DFT results

[a mean-field microkinetic model on r2SCAN+rVV10//rev-vdW-DF2 (worse than guessing on published processes)] thermal ALD of PtSi on Si-terminated PtSi(011) (axes b < a < c) from Pt(MeCp)(CH3)3, then SiH4, then H2, doses: 10 Pa for 2 s then 100 Pa for 10 s then 100 Pa for 10 s, with 5 s purges (remark: this model missed its lab check; growth from the precursor alone may be false; the model has no sink for the precursor's carbon, so any that stays limits growth; saturation is unsure, as dense layers rebuild the surface; no growth of PtSi, with solid SiC favoured; that may be false, as this functional puts deposition too far uphill; not yet steady): net number of Pt atoms deposited per unit area per cycle at 400 °C = 0.026 atoms/nm², net number of Si atoms deposited per unit area per cycle at 400 °C = 0.026 atoms/nm²